Relaxed structures from a DFT study of the reaction CH3* + H* → CH4(g) (recombinative desorption) at two neighbouring top atoms (Ge-CH3 and Sn-H) on otherwise H-covered Ge(111)

They can include metastable forms and reference structures, such as a clean host or a free molecule. Learned potentials proposed many of the starting structures, and made any amorphous part.

A slab (CGe71H20Sn), relaxed in r2SCAN+rVV10 with the first 27 atoms held:
93
Lattice="12.0007 0 0 -6.0004 10.3929 0 0 0 30" pbc="T T F"
H 0 0 6
H 4 0 6
H 8.001 0 6
H -2 3.464 6
H 2 3.464 6
H 6 3.464 6
H -4 6.929 6
H 0 6.929 6
H 4 6.929 6
Ge 0 0 7.54
Ge 4 0 7.54
Ge 8.001 0 7.54
Ge -2 3.464 7.54
Ge 2 3.464 7.54
Ge 6 3.464 7.54
Ge -4 6.929 7.54
Ge 0 6.929 7.54
Ge 4 6.929 7.54
Ge 0 2.309 8.357
Ge 4 2.309 8.357
Ge 8.001 2.309 8.357
Ge -2 5.774 8.357
Ge 2 5.774 8.357
Ge 6 5.774 8.357
Ge -4 9.238 8.357
Ge 0 9.238 8.357
Ge 4 9.238 8.357
Ge 0.002 2.308 10.796
Ge 4.001 2.307 10.795
Ge 8.004 2.306 10.795
Ge -1.996 5.772 10.795
Ge 2.001 5.772 10.795
Ge 6.003 5.772 10.791
Ge -3.998 9.238 10.795
Ge 0.002 9.237 10.794
Ge 4.002 9.238 10.795
Ge 2.002 1.153 11.618
Ge 6.004 1.152 11.612
Ge 10.006 1.153 11.618
Ge 0.004 4.615 11.618
Ge 4.004 4.617 11.606
Ge 8.004 4.617 11.606
Ge -1.996 8.081 11.611
Ge 2.003 8.081 11.611
Ge 6.004 8.081 11.606
Ge 4.006 4.616 14.049
Ge 8.005 4.616 14.049
Ge 6.006 8.079 14.049
Ge 2.005 1.151 14.068
Ge 6.006 1.15 14.058
Ge 10.006 1.151 14.068
Ge 0.006 4.616 14.067
Ge -1.994 8.079 14.058
Ge 2.005 8.079 14.057
Ge -1.998 3.463 14.881
Ge 2.012 3.463 14.881
Ge 6.007 3.461 14.868
Ge -3.994 6.923 14.868
Ge 0.007 6.926 14.878
Ge 4.008 6.923 14.867
Ge -5.993 10.382 14.881
Ge -1.992 10.387 14.879
Ge 2.006 10.387 14.879
Ge 2.083 3.513 17.318
Ge 6.008 3.461 17.307
Ge 9.935 3.502 17.319
Ge -3.993 6.922 17.307
Ge 0.02 6.916 17.318
Ge 4.002 6.916 17.304
Ge 6.009 10.302 17.32
Ge -1.993 10.388 17.32
Ge 2.011 10.388 17.32
Ge 4.034 2.307 18.098
Ge 7.982 2.308 18.101
Ge -2.004 5.792 18.098
Ge 2.028 5.791 18.139
Ge 6.008 5.77 18.09
Ge -3.979 9.206 18.102
Ge 0.01 9.229 18.097
Ge 4 9.202 18.097
Sn 0.012 2.305 18.276
H 4.039 2.309 19.641
H 7.986 2.312 19.643
H -2.01 5.784 19.641
H 6.014 5.766 19.633
H -3.982 9.204 19.644
H 0.012 9.232 19.641
H 4.007 9.205 19.641
H 0.009 2.302 20
C 2.032 5.786 20.107
H 2.905 5.243 20.471
H 1.128 5.301 20.476
H 2.066 6.811 20.476

A slab (CGe71H22Sn), relaxed in r2SCAN+rVV10 with the first 27 atoms held:
95
Lattice="12.0007 0 0 -6.0004 10.3929 0 0 0 30" pbc="T T F"
H 0 0 6
H 4 0 6
H 8.001 0 6
H -2 3.464 6
H 2 3.464 6
H 6 3.464 6
H -4 6.929 6
H 0 6.929 6
H 4 6.929 6
Ge 0 0 7.54
Ge 4 0 7.54
Ge 8.001 0 7.54
Ge -2 3.464 7.54
Ge 2 3.464 7.54
Ge 6 3.464 7.54
Ge -4 6.929 7.54
Ge 0 6.929 7.54
Ge 4 6.929 7.54
Ge 0 2.309 8.357
Ge 4 2.309 8.357
Ge 8.001 2.309 8.357
Ge -2 5.774 8.357
Ge 2 5.774 8.357
Ge 6 5.774 8.357
Ge -4 9.238 8.357
Ge 0 9.238 8.357
Ge 4 9.238 8.357
Ge 0.002 2.307 10.796
Ge 4.002 2.305 10.795
Ge 8.004 2.305 10.794
Ge -1.996 5.771 10.795
Ge 2.001 5.771 10.795
Ge 6.002 5.771 10.791
Ge -3.997 9.236 10.795
Ge 0.002 9.235 10.793
Ge 4.001 9.236 10.795
Ge 6.004 1.15 11.611
Ge 2.002 1.151 11.617
Ge 10.006 1.151 11.617
Ge 0.004 4.614 11.619
Ge 4.004 4.615 11.605
Ge 8.004 4.615 11.604
Ge -1.995 8.079 11.612
Ge 2.002 8.079 11.612
Ge 6.004 8.08 11.604
Ge 4.006 4.613 14.047
Ge 8.006 4.613 14.047
Ge 6.006 8.078 14.046
Ge 2.006 1.148 14.066
Ge 6.006 1.148 14.056
Ge 10.006 1.148 14.066
Ge 0.006 4.614 14.069
Ge -1.991 8.075 14.059
Ge 2.004 8.076 14.059
Ge -1.998 3.459 14.877
Ge 2.013 3.459 14.879
Ge 6.008 3.458 14.866
Ge -3.995 6.921 14.863
Ge 0.009 6.921 14.889
Ge 4.009 6.921 14.864
Ge -5.993 10.38 14.881
Ge -1.992 10.384 14.875
Ge 2.006 10.385 14.878
Ge 2.084 3.497 17.317
Ge 6.009 3.457 17.304
Ge 9.934 3.498 17.315
Ge -3.996 6.92 17.299
Ge 0.011 6.915 17.335
Ge 4.011 6.918 17.302
Ge 6.009 10.3 17.32
Ge -1.993 10.384 17.315
Ge 2.011 10.384 17.319
Ge 4.039 2.3 18.097
Ge 7.983 2.303 18.099
Ge -2.014 5.785 18.098
Ge 2.035 5.782 18.106
Ge 6.01 5.764 18.089
Ge -3.979 9.203 18.098
Ge 0.009 9.231 18.101
Ge 3.999 9.201 18.099
Sn 0.009 2.303 18.279
H 4.043 2.299 19.639
H 7.988 2.308 19.64
H -2.037 5.775 19.639
H 2.065 5.765 19.646
H 6.016 5.764 19.631
H -3.978 9.197 19.64
H 0.005 9.248 19.643
H 4.006 9.197 19.642
H 0.009 2.303 20.003
H -0.141 5.846 21.299
H 0.711 7.403 21.254
C 0.324 6.621 21.905
H 1.142 6.19 22.478
H -0.414 7.044 22.583

A slab (CGe71H20Sn), relaxed in r2SCAN+rVV10 with the first 27 atoms held:
93
Lattice="12.0007 0 0 -6.0004 10.3929 0 0 0 30" pbc="T T F"
H 0 0 6
H 4 0 6
H 8.001 0 6
H -2 3.464 6
H 2 3.464 6
H 6 3.464 6
H -4 6.929 6
H 0 6.929 6
H 4 6.929 6
Ge 0 0 7.54
Ge 4 0 7.54
Ge 8.001 0 7.54
Ge -2 3.464 7.54
Ge 2 3.464 7.54
Ge 6 3.464 7.54
Ge -4 6.929 7.54
Ge 0 6.929 7.54
Ge 4 6.929 7.54
Ge 0 2.309 8.357
Ge 4 2.309 8.357
Ge 8.001 2.309 8.357
Ge -2 5.774 8.357
Ge 2 5.774 8.357
Ge 6 5.774 8.357
Ge -4 9.238 8.357
Ge 0 9.238 8.357
Ge 4 9.238 8.357
Ge 0 2.306 10.794
Ge 4.002 2.305 10.795
Ge 8.005 2.306 10.795
Ge -2 5.772 10.793
Ge 2.001 5.771 10.794
Ge 6.006 5.772 10.798
Ge -4 9.241 10.797
Ge 0.001 9.239 10.791
Ge 4.005 9.241 10.793
Ge 2.002 1.159 11.623
Ge 6.005 1.152 11.611
Ge 10.006 1.152 11.621
Ge 0.002 4.614 11.608
Ge 4.002 4.615 11.606
Ge 8.008 4.613 11.614
Ge -1.995 8.081 11.607
Ge 2.005 8.083 11.6
Ge 6.002 8.082 11.613
Ge 2.005 8.092 14.046
Ge 1.996 1.143 14.077
Ge 6.006 1.147 14.055
Ge 10.018 1.153 14.067
Ge -0.01 4.603 14.057
Ge 4.006 4.603 14.054
Ge 8.024 4.606 14.059
Ge -2.013 8.094 14.052
Ge 6.026 8.108 14.062
Ge 0.004 6.923 14.833
Ge 4.013 6.924 14.823
Ge 0.004 0.008 14.938
Ge 4.008 0.001 14.889
Ge 8.013 0.003 14.876
Ge -1.989 3.448 14.921
Ge 1.995 3.47 14.886
Ge 6.017 3.459 14.859
Ge 8.006 6.915 14.871
Ge 8.02 0.005 17.316
Ge 6.025 3.439 17.291
Ge -3.974 6.931 17.307
Ge -0.039 6.935 17.3
Ge 4.068 6.954 17.29
Ge -2.006 10.381 17.332
Ge 0.015 0.075 17.389
Ge 1.929 3.336 17.376
Ge -1.906 3.395 17.367
Ge 2.032 5.723 17.641
Ge 4.033 2.316 18.077
Ge 8.029 2.324 18.082
Ge -2.014 5.717 18.076
Ge 6.04 5.742 18.071
Ge -4.017 9.222 18.099
Ge 0.021 9.245 18.087
Ge 4.028 9.247 18.086
Sn -0.016 2.289 18.883
H 4.045 2.308 19.62
H 7.98 2.298 19.625
H -1.975 5.802 19.617
H 6.005 5.766 19.613
H -3.966 9.192 19.641
H 0.021 9.195 19.628
H 3.985 9.174 19.628
H 1.368 5.266 20.347
H 2.187 6.868 20.323
C 1.834 6.048 20.951
H 2.676 5.623 21.494
H 1.093 6.434 21.649

A slab (CGe71H20Sn), relaxed in r2SCAN+rVV10 with the first 27 atoms held:
93
Lattice="12.0007 0 0 -6.0004 10.3929 0 0 0 30" pbc="T T F"
H 0 0 6
H 4 0 6
H 8.001 0 6
H -2 3.464 6
H 2 3.464 6
H 6 3.464 6
H -4 6.929 6
H 0 6.929 6
H 4 6.929 6
Ge 0 0 7.54
Ge 4 0 7.54
Ge 8.001 0 7.54
Ge -2 3.464 7.54
Ge 2 3.464 7.54
Ge 6 3.464 7.54
Ge -4 6.929 7.54
Ge 0 6.929 7.54
Ge 4 6.929 7.54
Ge 0 2.309 8.357
Ge 4 2.309 8.357
Ge 8.001 2.309 8.357
Ge -2 5.774 8.357
Ge 2 5.774 8.357
Ge 6 5.774 8.357
Ge -4 9.238 8.357
Ge 0 9.238 8.357
Ge 4 9.238 8.357
Ge 0.002 2.309 10.797
Ge 4.003 2.307 10.795
Ge 8.003 2.307 10.794
Ge -1.996 5.774 10.795
Ge 2.001 5.774 10.796
Ge 6.003 5.772 10.794
Ge -3.995 9.238 10.792
Ge 0.004 9.238 10.793
Ge 4.001 9.238 10.794
Ge 2.003 1.154 11.614
Ge 6.005 1.152 11.612
Ge 10.005 1.153 11.617
Ge 0.004 4.617 11.619
Ge 4.001 4.615 11.609
Ge 8.007 4.615 11.606
Ge -1.993 8.082 11.61
Ge 2.003 8.082 11.615
Ge 6.006 8.083 11.6
Ge 8.005 4.616 14.05
Ge 6.011 8.08 14.042
Ge 2.006 1.149 14.066
Ge 6.008 1.15 14.057
Ge 10.006 1.151 14.068
Ge 0.004 4.621 14.075
Ge 4.005 4.616 14.058
Ge -1.992 8.083 14.054
Ge 2.006 8.081 14.063
Ge -1.992 3.459 14.884
Ge 2.002 3.46 14.882
Ge 6.009 3.461 14.866
Ge -3.991 6.925 14.857
Ge 0.009 6.929 14.889
Ge 4.012 6.925 14.862
Ge -5.992 10.387 14.876
Ge -1.991 10.389 14.877
Ge 2.007 10.389 14.883
Ge 6.014 3.462 17.301
Ge 9.956 3.493 17.336
Ge -3.989 6.924 17.289
Ge 0.021 6.916 17.345
Ge 4.017 6.922 17.309
Ge 6.013 10.323 17.326
Ge -1.992 10.39 17.316
Ge 2.015 10.389 17.323
Ge 2.075 3.504 17.351
Ge 4.044 2.307 18.096
Ge 7.987 2.31 18.096
Ge -2.011 5.79 18.094
Ge 2.046 5.792 18.121
Ge 6.02 5.769 18.083
Ge -3.979 9.206 18.089
Ge 0.01 9.236 18.099
Ge 4.009 9.208 18.096
Sn 0.016 2.301 18.383
H 4.067 2.299 19.637
H 7.973 2.313 19.638
H -2.05 5.802 19.635
H 6.034 5.771 19.624
H -3.972 9.187 19.63
H 4.01 9.201 19.637
H 0.003 9.256 19.641
H 0.154 5.54 21.014
H 0.95 7.127 20.977
C 0.589 6.329 21.624
H 1.422 5.925 22.197
H -0.166 6.723 22.301
